compound & symmetry & case & theory & remark & result \\
\hline
trigonal Na$_{6}$SnSb & P-3m1, no. 164 & - & r2SCAN & - & ΔE$_{f}$ -0.37 eV per atom \\
tetragonal Pb$_{3}$IF$_{5}$ & P4/nmm, no. 129 & - & r2SCAN+rVV10 & - & ε$_{s}$ 33.6 \\
Ti6H & P-31m & - & r2SCAN & - & density 4.54 g/cm3; ΔE vs. competing phases 61 meV per atom; cohesive energy 4.41 eV per atom; D(E$_{F}$) 1.11 per eV per atom \\
cubic LiRuGa$_{2}$ & Fm-3m, no. 225 & - & r2SCAN, from the optical spectrum & - & ω$_{p}$,intra 6.72 eV \\
tetragonal LiCa$_{2}$Al & P4/mmm, no. 123 & - & PBEsol & - & calculated energy band gap 0.00 eV \\
rhombohedral SrCaSn$_{2}$O$_{6}$ & R3, no. 146 & - & HSE06 & - & volume 14.0 Å³ per atom \\
cubic NaRa & Pm-3m, no. 221 & - & linear response in PBEsol & - & electron-phonon coupling constant 0.29 \\
orthorhombic copper ditelluride & Pnnm, no. 58 & - & r2SCAN+rVV10 & - & density 7.18 g/cm3; ΔE vs. competing phases 24 meV per atom; cohesive energy 3.07 eV per atom; D(E$_{F}$) 0.50 per eV per atom \\
orthorhombic dihydrogen sulfide & Fmm2, no. 42 & - & time-dependent LDA & - & main peak position of the TDDFT energy-loss function 17.8 eV \\
orthorhombic ScSeCl & Pmmn, no. 59 & - & r2SCAN+D4 & - & lowest zone-centre optical mode frequency 88 cm-1; maximum phonon frequency ω$_{max}$ at Γ (with NAC) 340 cm-1 \\
KLiCdS2 & I-4m2 & - & r2SCAN & - & total magnetic moment per atom 0.00 μ_B/atom \\
Ta2HSe4 & R3m & - & r2SCAN & the magnetic order is undecided & highest magnetic moment on any atom 0.38 Bohr magnetons; saturation magnetic polarisation J$_{s}$ 0.06 T; magnitude of the spin polarisation P at the Fermi energy 40 %; min(E$_{non}$-FM) − E$_{FM}$ 0.0 meV per magnetic atom \\
rhombohedral thallium(I) metavanadate & R-3, no. 148 & - & r2SCAN+rVV10 & - & volume 15.6 Å³ per atom \\
ScZr2C & P63/mmc & - & r2SCAN & - & total magnetic moment per atom 0.00 μ_B/atom \\
monoclinic CuGaSi$_{2}$As$_{4}$ & Pc, no. 7 & - & r2SCAN & - & volume 21.0 Å³ per atom \\
Rb2Hg3Sn2F12 & C2/m & - & an independent-particle absorption spectrum (r2SCAN+rVV10, shifted to HSE06's gap) & - & optical anisotropy Δn (589 nm) 0.557; index of refraction at 589 nm 1.90; calculated offset of the absorption edge above E$_{g}$ 0.14 eV \\
tetragonal SrPdF$_{4}$ & I4/mcm, no. 140 & - & Boltzmann equation in r2SCAN & - & mean phonon thermal conductivity at 300 K calculated with the r2SCAN functional 5.36 W m-1 K-1 \\
orthorhombic Ba$_{4}$AlGe$_{3}$ & Pmm2, no. 25 & - & r2SCAN & - & ΔE$_{f}$ -0.61 eV per atom \\
orthorhombic RbLiTlAsO$_{4}$ & Cmc2$_{1}$, no. 36 & - & r2SCAN+rVV10 & - & density 5.55 g/cm3; cohesive energy 4.13 eV per atom \\
orthorhombic Ba$_{2}$Pd$_{2}$Ge & Fdd2, no. 43 & - & r2SCAN & - & LSPR quality factor −ε′/ε″ (λ = 633 nm) 0.28; reflectivity at 633 nm 57 %; daylight transmittance at a film thickness of 10 nm 36 %; 633 nm reflectivity contrast between light polarizations 16 points; average interband ε$_{2}$ from 800 to 2500 nm 27.9; average C$_{abs}$/V of a small sphere in water (λ = 700–1350 nm) 4.1 μm² per μm³ \\
triclinic GaSn$_{2}$Br$_{5}$ & P-1, no. 2 & gap: HSE06, wavelength: 589, thickness: 500 & r2SCAN with independent particles and HSE06's gap, at long wavelengths & - & n(0) (IPA) 2.30; independent-particle birefringence Δn in the long-wavelength limit 0.067 \\
monoclinic MgZr$_{2}$N$_{3}$ & C2/m, no. 12 & - & PBEsol & - & density 6.03 g/cm3; D(E$_{F}$) 0.22 per eV per atom \\
CrB-type ThPt & - & - & PBEsol with the coupling to phonons & - & γ 4.21 mJ/(mol K²) \\
Li2CN2 & I4/mmm & - & HSE06+D3 & - & ΔE$_{f}$ -0.73 eV per atom \\